Simulation summary

[RPBE//r2SCAN+rVV10] bare InP(110), reaction Ga(C2H5)3(g) → Ga(C2H5)2* + C2H5* (dissociative adsorption; Ga(C2H5)2 goes to the P atom and C2H5 to the In atom) at two bonded surface atoms (bare In and bare P), 1.47 nm² cell (remark: r2SCAN+rVV10 missed its lab check on barriers; a higher saddle may lie on the way): reaction barrier with respect to the adsorbed initial state = 0.33 eV, energy of the transition state with respect to the infinitely separated reactants = 0.39 eV, energy barrier in the reverse direction = 0.55 eV
[rev-vdW-DF2//r2SCAN+rVV10] clean amorphous HfO2 surface, etch step SF6(g) → F (on 1 Hf) + SF5 (on 1 Hf and 1 O) (SF6 breaking its S-F bond), 1.19 nm² cell (remark: not checked against measurements; a lower path may exist; one patch of a glass that a learned potential made): energy barrier from the adsorbed state = 1.03 eV, ETS relative to the separated reactants = 0.68 eV, transition-state energy relative to the final state, ETS − EFS = 2.37 eV, overall activation barrier (maximum energy increase from any state to a subsequent one) = 1.03 eV
[rev-vdW-DF2//r2SCAN+rVV10] low-cristobalite SiO2(101) carrying 4.9 single (Q³) SiOH groups per 100 Å², reaction O-WCl5* + NH3 → O-WCl4(NH2)* + HCl (co-reactant's ligand exchange; following O-H* + WCl6 → O-WCl5* + HCl; the grafted W is bonded to one O of the surface), 1.63 nm² cell (remark: r2SCAN+rVV10 missed its lab check on barriers): reaction barrier with respect to the adsorbed initial state = 1.09 eV, energy of the transition state with respect to the infinitely separated reactants = 0.40 eV, activation barrier for the reverse reaction, starting from the adsorbed products = 0.70 eV
[r2SCAN+rVV10] HfF4(100) surface, ligand transfer F* + HBr → Br* + HF, which hands Br to a top Hf atom (originally bonded to 6 F), 1.52 nm² cell (remark: this method missed its lab check on barriers; a lower path may exist): energy barrier from the adsorbed state = 0.60 eV, ETS relative to the separated reactants = -0.10 eV, reverse activation barrier relative to the adsorbed products = 0.21 eV
[RPBE//r2SCAN+rVV10] bare GaAs(110) slab, etch step CHF3(g) → CHF2 (on 1 As) + F (on 1 Ga) (CHF3 breaking its C-F bond), 1.35 nm² cell (remark: not checked against measurements): activation energy Ea with respect to the adsorbed reactant state = 1.61 eV, ETS (relative to separated reactants) = 1.71 eV, back-reaction barrier = 1.77 eV, overall reaction barrier, taken as the greatest climb from any state to one after it = 1.71 eV
[ωB97M-V//r2SCAN+rVV10] BaF2(111) surface, ligand transfer F* + Hacac → acac* + HF, which hands acac to a top Ba atom (originally bonded to 7 F), 1.48 nm² cell (remark: r2SCAN+rVV10 missed its lab check on barriers; a lower path may exist): energy barrier from the adsorbed state = 0.79 eV, ETS relative to the separated reactants = -0.10 eV, reverse activation barrier relative to the adsorbed products = 0.45 eV, largest cumulative energy rise from any state to a later one on the reaction and desorption pathway = 1.04 eV
[rev-vdW-DF2//r2SCAN+rVV10] H-terminated Ge(100)-(2×1) (one H per dimer atom), etch step (*Ge)2(*GeH)Ge• + CH2F2(g) → (*Ge)2(*GeH)GeF + CH2F(g) (the dangling bond taking F from CH2F2), 1.28 nm² cell (remark: r2SCAN+rVV10 missed its lab check on barriers; semilocal DFT tends to lower or remove radicals' barriers): activation energy Ea with respect to the adsorbed reactant state = 1.06 eV, ETS (relative to separated reactants) = 0.86 eV, Ea,rev (from adsorbed products) = 0.61 eV, max(E_later − E_earlier) over all pairs of states on the reaction pathway, desorption included = 1.06 eV
[r2SCAN on r2SCAN+rVV10 geometries] InGaZnO4 (amorphous), reaction In-O + H2 → In-H + H-O of one molecule with one In-O bond, at one 2.09 Å bond picked for a low transition state, with the attacked In bonded to 5 O, and the leaving O to 1 Zn and 2 In at angles of 93° and 132° to the bond (remark: barely checked against measurements; a learned potential made the glass; other bonds change too; probably about 0.2 eV too low, to judge by coupled cluster on molecules; the search is unsure in glasses with a metal; reducing the cations instead may be far more favourable): activation energy Ea from the lowest-energy pre-reaction state at the bond = 0.20 eV
[rev-vdW-DF2//r2SCAN+rVV10] H-terminated 4H-SiC(0001) (one H per surface Si atom), etch step (*C)SiF3 + HF(g) + H2O(g) → *CH + H2O(g) + SiF4(g) (HF breaking the last Si-C back bond, with H2O as the proton's relay; once the site has reacted with 2 HF), 0.98 nm² cell (remark: r2SCAN+rVV10 missed its lab check on barriers; a barrierless path may exist; a higher saddle may lie on the way; a lower path may exist; on the hexagonally stacked one of this polytype's two terraces; the saddle covers only a later part of the step): activation energy Ea with respect to the adsorbed reactant state = 1.28 eV, ETS (relative to separated reactants) = 0.59 eV
[rev-vdW-DF2 on r2SCAN+rVV10 geometries] a-Si:H with 10 at.% H (H12Si108 model), reaction Si-H + NH3 → Si-NH2 + H2 of one molecule with one Si-H bond, at one 1.5 Å bond picked as typical, with the attacked Si bonded to H at 1.50, Si at 2.35, Si at 2.36 and Si at 2.36 Å, and the leaving H to 1 Si (remark: barely checked against measurements; a learned potential made the glass; probably about 0.2 eV too low, to judge by coupled cluster on molecules; the highest of 2 saddles): activation energy Ea from the lowest-energy pre-reaction state at the bond = 0.34 eV
[HSE06-D3(BJ)//r2SCAN+rVV10] Si(110) surface with each topmost Si atom bonded to one H atom, etch step (*Si)(*SiH)2Si• + CH3F(g) → (*Si)(*SiH)2SiF + CH3(g) (the dangling bond taking F from CH3F), 1.25 nm² cell (remark: this method missed its lab check on barriers; semilocal DFT tends to lower or remove radicals' barriers): activation energy Ea with respect to the adsorbed reactant state = 1.00 eV, ETS (relative to separated reactants) = 0.83 eV, Ea,rev (from adsorbed products) = 1.75 eV, max(E_later − E_earlier) over all pairs of states on the reaction pathway, desorption included = 1.00 eV
[rev-vdW-DF2//r2SCAN+rVV10] otherwise clean GaAs(110) surface, reaction H* + H* → H2(g) (recombinative desorption) at two bonded surface atoms (Al-H and As-H), 1.35 nm² cell (remark: r2SCAN+rVV10 missed its lab check on barriers; a higher saddle may lie on the way): energy barrier = 1.15 eV, Ea,rev (from adsorbed products) = 1.04 eV